Calculated properties

DFT-HSE06 run on Y3ScS8 [P1] (remark: doubtful: it includes the strain energy of another functional's geometry) finished: energy of mixing from YS2 and ScS2 in the C2/m structure = 10.25 meV/atom